evGW0@r2SCAN gives gallium nitride (GaN) (+1.2% uniaxial deformation along [112̄0]) (remark: doubtful: the result may have an error that comes from the set-up or the analysis) a theoretical band-gap energy of 3.31 eV. As measured, unstrained GaN (P63mc) has a band gap of 3.42 eV (direct).

DFT (LDA) gives ZrAlGa₂ (P4/mmm, #123) a DOS within ~0.2 eV of EF of 0.460 states/eV per atom and an avg. Fermi velocity vF of 7.017 10⁵ m/s.

M06-2X predicts that BeHgS₂ (Cm, #8) ((001) in-plane biaxial strain of +1.5%) has a theoretical smallest direct gap of 4.588 eV.

DFT-PBEsol predicts that MnAg₂AuS₄ (I4̄2m, #121) has a formation energy of -0.15 eV per atom.

optB88-vdW gives Hf₄TaW₃Si₄ (I4̄2m, #121) ((001) in-plane biaxial strain of -0.75%) a DOS within ~0.4 eV of EF of 0.456 states/eV per atom.

DFT-PBEsol gives Au₃AgZn₄ (R3̄m, #166) (applied [0001]–[112̄0] shear of +3.38%) a DOS within ~0.2 eV of EF of 0.236 states/eV per atom, a strain energy Es of 1.038 meV per atom and a shear stress σs of 0.693 GPa.

DFT (r2SCAN) predicts that wurtzite InP (P63mc) (+1.5% shear strain between [11-20] and [0001]) has a strain energy Es of 0.510 meV per atom and a shear stress σs of 0.423 GPa.

DFT-PBEsol predicts that Zr₃NiAuCuAl₃ (P6̄, #174) has an atomic volume of 16.7 Å³/atom.

DFT (LDA) predicts that Y3Ru2Cu (P4/mmm) (remark: doubtful: it includes the strain energy of another functional's geometry) has a formation energy of -0.27 eV per atom.

r2SCAN+rVV10 predicts that MgZn4Se3Te2 (R3m) has a hole conductivity effective mass (directional harmonic mean) of 0.369 m₀.

r2SCAN+SOC predicts that Cu₃NbSe₃Te (R3m, #160) (remark: doubtful: it includes the strain energy of another functional's geometry) has a formation energy of -0.54 eV per atom.

AFQMC gives CdZnSeTe (Pmm2, #25) a cohesive energy of 2.516 eV per atom.

hybrid DFT (HSE06) predicts that Ag₂TeBr₄I₂ (I4/m, #87) has a ρ of 4.556 g cm⁻³, an average nearest-neighbor distance of 2.796 Å, a lattice parameter a of 8.593 Å, a lattice parameter c of 9.049 Å and a mean bond length between the Ag site and its 8 nearest neighbours of 3.586 Å.

optB88-vdW gives Hf₅Zn (P4/mmm, #123) a DOS within ~0.4 eV of EF of 1.140 states/eV per atom.

SevenNet-0 (machine-learned potential) predicts that TiReS₃Se (P3m1, #156) (remark: doubtful: it includes the strain energy of another functional's geometry) has a formation energy of -0.71 eV per atom.

DFT (r2SCAN) gives Ti₂Zn (P6̄2m, #189) a DOS within ~0.2 eV of EF of 1.326 states/eV per atom, an orientationally averaged unscreened plasma frequency of 2.700 eV, an intraband plasma frequency ωp (E ∥ ab) of 2.850 eV, an unscreened plasma frequency along c of 2.369 eV, a mean ρ0 × λ over crystal directions of 12.94 10⁻¹⁶ Ω m² and a product of resistivity and electron mean free path in the ab plane of 12.05 10⁻¹⁶ Ω m².

DFT-PBEsol predicts that Bi₂Ge₂O₇ (C2/m, #12) has a theoretical band-gap energy of 1.92 eV.

DFT-PBEsol predicts that KZnP (P63/mmc) has a lowest optical phonon frequency at Γ (imaginary shown as negative) of 59.35 1/cm.

PET-MAD-S 1.6 (machine-learned potential) gives PtAg₃ (Pm3̄m, #221) a lowest optical phonon frequency at Γ (imaginary shown as negative) of 98.36 1/cm.

DFT (LDA) predicts that W3Mo5 (Im-3m) has a DOS within ~0.2 eV of EF of 0.564 states/eV per atom.

DFT (r2SCAN) predicts that KHfO₃ (C2/m, #12) (remark: doubtful) has a hole conductivity effective mass (directional harmonic mean) of 3.485 m₀.

DFT (LDA) predicts that cadmium oxide (CdO) (I4/m, #87) (+3.6% uniaxial deformation along [100]) (remark: doubtful: the gap is so narrow that the bands may be crossed or inverted) has a theoretical smallest direct gap of 0.134 eV. When unstrained CdO (rocksalt, Fm-3m) is measured, the smallest direct gap is 2.3 eV (optical band gap).

DFT (r2SCAN) gives MgHgGe₂P₄ (I4̄, #82) a theoretical band-gap energy of 1.35 eV.

DD-r2SCANH gives Na₂YSbTe₄ (P2/m, #10) (keeping the Na₂LaSbTe₄ lattice) a theoretical smallest direct gap of 1.769 eV.

BEEF-vdW predicts that Rh3CuAl4 (P4/mmm) has a DOS within ~0.2 eV of EF of 0.240 states/eV per atom.

HISS predicts that MoWOF₈ (Cm, #8) has a max. atomic spin moment ms of 1.094 μ_B.

SG4 predicts that TiCu₃ (P4/mmm, #123) (remark: without LO-TO splitting) has a highest optical phonon frequency at Γ of 269 1/cm.

DFT-PBEsol predicts that Ba₂AuAs (R3m, #160) has an atomic volume of 36.3 Å³/atom.

SCAN+rVV10 predicts that Ba₂SrZn₃O₆ (C2, #5) has a theoretical band-gap energy of 2.73 eV.

MEAM (force field) predicts that L11 PtCu (R-3m) (+4.5% biaxial strain in the (11-20) plane, other dimensions held) has a lowest optical phonon frequency at Γ (imaginary shown as negative) of 76.35 1/cm.

rVV10 gives BiTeS₂ (C2, #5) a lowest optical phonon frequency at Γ (imaginary shown as negative) of 30.91 1/cm.

hybrid DFT (HSE06) gives MgZnY₄O₈ (F4̄3m, #216) a vL (polycrystal) of 6.756 km/s, a polycrystalline transverse sound velocity of 3.765 km/s and an elastic-constant Debye temperature TD of 514.9 K.